formula & space group & case & functional & lowest optical phonon at the zone centre (negative if imaginary) [cm⁻¹] \\
\hline
In$_{6}$NP$_{2}$As$_{3}$ & No. 156 & +1% biaxial strain parallel to (0001) & PBEsol & 27.97 \\
MgPb$_{3}$SnS$_{5}$ & No. 160 & - & PBEsol & 35.69 \\